| formula | symmetry | theory | reflectance (450 nm) [%] | reflectance (550 nm) [%] | reflectance (633 nm) [%] | reflectance (650 nm) [%] |
|---|---|---|---|---|---|---|
| BaTaS3 | Pm-3m | DFT-r2SCAN | 35 | 21 | 16 | 15 |